First-principles data

Calculations on the gas-phase reaction RuO3 → RuO + O2 with transition-state theory on CCSD(T)//PBE0-D3(BJ) with Lindemann falloff (remark: the same calculation in ωB97M-V missed its lab check on main-group rates; the saddle lies below the separated products; a large T1 diagnostic; spin-orbit coupling is treated only roughly; the program warned about an electronic state; the products need a change of spin) yield a log10 of an upper bound on the rate constant in s⁻¹ at 300 °C, in 100 Pa of N₂ of -30.8.